{"formula": "Sn4S3Se2Te3", "sg": "P3m1", "case": "neutral S-on-Sn antisite (site 1 of 4), 36-atom cell, from the pure elements", "xc": "rVV10", "formation enthalpy [eV]": 0.93}
{"formula": "TaVMo2S6Se2", "sg": "Pm, #6", "xc": "SOGGA11", "DOS near E_F (about ±0.4 eV) [states/eV per atom]": 0.393, "spin polarisation near the Fermi level [%]": -3.96, "highest spin moment of any atom [μB]": 0.481}
{"formula": "Co5CuGa4", "sg": "P4/mmm", "xc": "PBEsol", "net magnetic moment μ [μ_B/atom]": 0.06}
{"formula": "LaAl", "sg": "Cmcm, #63", "xc": "r2SCAN", "DOS near E_F (about ±0.4 eV) [states/eV per atom]": 0.622}
{"formula": "GaAlNP", "sg": "Pmc21, #26", "case": "O_N, 1 of 8 replaced", "xc": "MACE-MPA-0 (machine-learned potential)", "substitution energy E_sub [eV]": -2.72}
{"formula": "La12AlSn3", "sg": "P4/mmm, #123", "case": "neutral Ne_i, cell size N_atoms = 32", "xc": "PBEsol", "DOS near E_F (about ±0.4 eV) [states/eV per atom]": 1.094}
{"formula": "Li3H3N2", "sg": "Pm", "xc": "r2SCAN", "unit-cell parameter a [Å]": 3.673, "b lattice parameter [Å]": 3.392, "c-axis length [Å]": 5.137}
{"formula": "Pb4O2SBr2", "sg": "C2/m", "xc": "rVV10", "calculated VBM–CBM gap [eV]": 1.60}
{"formula": "Al2InGaP3Sb", "sg": "Amm2, #38", "xc": "HSE06", "bulk modulus B_0 [GPa]": 74}
{"formula": "γ′-Pt3Al", "xc": "HISS", "DOS near E_F (about ±0.4 eV) [states/eV per atom]": 0.459}
{"formula": "Ba5Ge2Bi", "sg": "Fmmm, #69", "case": "Al_Ge, 1 of 8 replaced", "xc": "PBEsol", "substitution energy E_sub [eV]": 1.25}
{"formula": "tin(II) iodide", "sg": "C2/m, #12", "case": "sheet, 1-layer", "xc": "optB88-vdW", "conduction band minimum below the vacuum level [eV]": 4.02}
{"formula": "(100)-oriented Ca3Mg2Al7 surface", "sg": "C2/m, #12", "case": "13.8 Å thick layer", "xc": "r2SCAN", "E_vac − E_F [eV]": 3.41}
{"formula": "RhZnSn", "sg": "F-43m", "case": "Al substituting for Zn, 1 in 8", "xc": "r2SCAN", "substitution energy E_sub [eV]": -0.71}
{"formula": "Pd4CuIn", "sg": "C2/m, #12", "case": "Zn_Pd (next to 2 Cu, 3 In and 7 Pd), 1 of 24 replaced", "xc": "HSE06", "substitution energy E_sub [eV]": -0.47}
{"formula": "(10-10)-oriented V2CrB6 surface", "sg": "P6/mmm, #191", "case": "13.3 Å thick layer", "xc": "PBEsol", "DOS near E_F (about ±0.2 eV) [states/eV per atom]": 0.506, "spin polarisation near the Fermi level [%]": 4.92, "highest spin moment of any atom [μB]": 1.070}
{"formula": "TiAlV2C4", "sg": "P-1, #2", "case": "neutral Va_C (next to 2 Al, 1 Ti and 3 V), 32-atom cell, chemical potentials of the pure elements", "xc": "SevenNet-0 (machine-learned potential)", "formation enthalpy [eV]": -0.88}
{"formula": "GaAlAsSb", "sg": "Cm", "xc": "PBEsol", "remark": "without LO-TO splitting", "highest optical phonon frequency at Γ [cm-1]": 261}
{"formula": "K8CaSe9", "sg": "Cm, #8", "case": "distant dopant pair", "xc": "r2SCAN", "remark": "doubtful", "pair binding energy (negative = bound) [eV]": -0.717}
{"formula": "W3Mo2S10", "sg": "Cm", "case": "sheet, 1 layer", "xc": "HSE06+D3(BJ)", "calculated minimum direct band gap [eV]": 2.211}
{"formula": "(010)-oriented CsHIF7 surface", "sg": "P-1, #2", "case": "15.5 Å thick layer", "xc": "PBEsol", "γ_surf [J m-2]": 0.13}
{"formula": "(11-20)-oriented B5PAs3Sb surface", "sg": "R3m, #160", "case": "3.4 Å thick layer", "xc": "r2SCAN", "average nearest-neighbor distance [Å]": 1.960, "slab thickness between the outermost nuclei [Å]": 2.578, "shortest interatomic contact [Å]": 1.837}
{"formula": "MoNi2Si3", "sg": "Pmc21, #26", "xc": "PBEsol", "DOS near E_F (about ±0.4 eV) [states/eV per atom]": 0.255}
{"formula": "Ta4NbWP6", "sg": "Imm2", "case": "neutral P vacancy (next to 1 Nb and 5 Ta), 36-atom cell", "xc": "r2SCAN", "DOS near E_F (about ±0.4 eV) [states/eV per atom]": 0.338}
{"formula": "ScPtAu", "sg": "I4mm", "case": "Ti substituting for Sc, 11.1% Ti", "xc": "r2SCAN", "DOS near E_F (about ±0.4 eV) [states/eV per atom]": 0.433}
{"formula": "SrLaIr2Ga2", "sg": "P-3m1", "case": "(11-20) surface, 6.4 Å film", "xc": "r2SCAN", "average nearest-neighbor distance [Å]": 2.647, "slab thickness between the outermost nuclei [Å]": 4.202, "shortest interatomic contact [Å]": 2.389}
{"formula": "HHgOF", "sg": "Pmn21, #31", "xc": "SevenNet-0+D3(BJ) (machine-learned potential)", "Hill shear modulus [GPa]": 12.65, "Young's modulus (Voigt–Reuss–Hill average) [GPa]": 35.74, "Hill-averaged Poisson ratio": 0.412, "isotropic aggregate V_P [km/s]": 3.289, "v_t (polycrystal) [km/s]": 1.270, "Debye temperature derived from elastic moduli [K]": 184.6}
{"formula": "Ti2VO6", "sg": "C222, #21", "case": "Cr_V, 1 of 4 replaced", "xc": "PBEsol+DMFT", "largest lasting magnetic moment of any d shell in the paramagnetic regime [μB]": 1.767, "highest instantaneous on-site magnetic moment of the d electrons [μB]": 2.155}
{"formula": "CsRbIn2As2O", "sg": "Cm, #8", "xc": "LDA", "remark": "doubtful: it includes the strain energy of another functional's geometry", "formation energy from the elements [eV atom⁻¹]": -0.82}
{"formula": "bismuth indate", "sg": "Pnma, #62", "case": "Ge_Bi, 1 of 8 replaced", "xc": "r2SCAN", "unit-cell parameter a [Å]": 6.031, "b lattice parameter [Å]": 8.115, "c-axis length [Å]": 5.562, "avg. dopant–NN distance (3 neighbors) [Å]": 1.832, "relative change in mean atomic volume [%]": -0.933}
{"formula": "SrAu2AgAl2", "sg": "P-3m1", "xc": "TM", "DOS near E_F (about ±0.2 eV) [states/eV per atom]": 0.365}
{"formula": "Ge4Si3", "sg": "I-4m2, #119", "xc": "r2SCAN", "unit-cell parameter a [Å]": 3.939, "c-axis length [Å]": 38.89}